DFT results

formula, space group, system, method, electronic DOS in a window of about ±0.2 eV centered on the Fermi energy [states/eV per atom], avg. Fermi velocity vF [10⁵ m/s]
MgAg3, Pm-3m, on the lattice of MgPd3, DFT (PBEsol), 0.260, 11.98